Calculated properties

According to DFT-HSE06, amorphous aluminum silicon titanium oxide (Al0.74Si0.19Ti0.07O1.63) (remark: a learned potential made the glass) has a calculated gap with tail states of 4.298 eV.
At the r2SCAN+rVV10 level, amorphous hafnium tantalum silicon oxide (Hf0.66Ta0.21Si0.13O2.105) (remark: a learned potential made the glass) shows a material density of 7.98 g/cm³.